Simulation summary

* orthorhombic WO3 (tungsten trioxide) (Pbca, no. 61), uniaxially strained by +2% along [001]: DFT-PBE (remark: doubtful) CBM effective mass 0.37 m_e; vs measured: unstrained WO3 (P21/c): electron mass = 0.9 m_e (298 K, approximate value)
* tetragonal Ba2ScTaO6 (P4/mmm, no. 123): DFT-PBEsol elastic modulus C33 273.1 GPa, elastic modulus C44 88.99 GPa, isotropic Poisson ratio (VRH) 0.240, longitudinal sound speed in the polycrystalline material 6.399 km s⁻¹, transverse acoustic velocity vT in polycrystalline form 3.744 km s⁻¹, Debye temperature ΘD from the average sound velocity 515.2 K